Simulation summary

Ga-Zn-O in the amorphous phase (Ga:Zn at. ratio 5:1), Ga atom (bonded to 5 O; to 6 O without the defect; 3.11 Å from the defect) at interstitial H (charge -1; as H on metal; nearest metals Zn at 1.7 Å, Ga at 1.7 Å, Zn at 2.5 Å, Ga at 2.9 Å and Ga at 3.1 Å) by DFT (r2SCAN) (remark: such values missed their lab check; a learned potential made the glass; usually not the lowest form at this charge) -> quadrupole coupling C_Q of ⁷¹Ga 29.3 MHz, field-gradient asymmetry η 0.23
an extra La atom in amorphous ZrSiO4, charge +2, mean over cells' lowest sites by DFT (r2SCAN) (remark: a learned potential made the glass; charge or spin leaves the guest in some cells) -> Bader charge of La 2.31 e, net spin moment 1 μB
amorphous indium gallium zinc oxide with an atomic ratio of In:Ga:Zn = 3:2:1, O atom (bonded to 3 In and 1 Zn; 2.90 Å from the defect) at an O vacancy holding one H (charge -1; as H on metal; the missing O was bonded to 2 In and 1 Ga; nearest metals Ga at 1.9 Å, In at 2.3 Å, In at 2.3 Å, In at 3.3 Å and In at 3.5 Å) by LAK on r²SCAN geometries (remark: such values missed their lab check; a learned potential made the glass; it may ionize in a larger cell; metals trap two of the electrons, and in HSE06 such forms are almost never as stable as charge +1) -> quadrupole coupling C_Q of ¹⁷O -3.25 MHz
ZrN (Fm$\bar{3}$m, No. 225), interstitial O diffusion, highest-energy transition state of 3D migration, O with 4 Zr and 2 N neighbors, host N off-site by DFT (r2SCAN) -> shortest O-Zr distance 1.96 Å, shortest O-N distance 2.09 Å, distance of O from the nearest ideal N site (a vacated one) 1.14 Å, length of O's hop 2.29 Å
Ta$_2$AlC (P6$_3$/mmc, No. 194), Y-on-Ta substitution by DFT (r2SCAN) -> magnetic moment of Y 0 μB, relaxation volume 10.0 Å³, shortest Y-C distance 2.35 Å, shortest Y-Al distance 2.87 Å
CH4 adsorbed on bare 4H-SiC(11-20), coverage 0.93 per nm², intact by r²SCAN+rVV10 -> deformation energy of the surface 0.01 eV, deformation energy of the adsorbate 0.03 eV, interaction energy of the deformed adsorbate and surface -0.26 eV, nonlocal dispersion term of the adsorption energy -0.13 eV, zero-point energy change on adsorption 0.02 eV, highest harmonic wavenumber of the adsorbate 3166 cm-1
clean Si(111) 2×2 surface with Si adatoms, reaction GaCl(g) → GaCl* (adsorption of a growth species), lateral cell area of 1.54 nm² by RPBE//r²SCAN+rVV10 (remark: not checked against measurements; a bond of the slab itself opens) -> adsorption energy (negative if bound) -0.65 eV
near-interface O vacancy at SiO$_2$ on fully relaxed Si$_{0.25}$Ge$_{0.75}$(001), 5.4 Å into the amorphous SiO2 from interface 1, total charge 0, reaction: Si-Si + H2 → Si-H + H-Si by RPBE (remark: one path at one site in one model; may include a change elsewhere in the stack; not checked against measurements) -> forward barrier 2.11 eV, reverse barrier 2.99 eV, reaction energy (final less initial state) -0.88 eV